{"compound": "the aqueous equilibrium C6H22N4⁴⁺ ⇌ C6H21N4³⁺ + H⁺", "system": "ligand, in any protonation state: triethylenetetramine", "method": "DLPNO-CCSD(T)/CBS//B3LYP-D4 plus ωB97M-V/SMD solvation with no outer waters and a literature proton hydration energy", "remark": "the same calculation in ωB97M-V/SMD missed its lab check; the method's mean absolute error on like measurements is 3.2 log units", "pKa at 25 °C": 1.4}
{"compound": "gaseous InMeI2⁻", "system": "doublet, anion of: diiodo(methyl)indium", "method": "ωB97X-D3(BJ)", "zero-point energy [eV]": 0.982, "lowest harmonic wavenumber [cm-1]": 42, "highest harmonic wavenumber [cm-1]": 3149}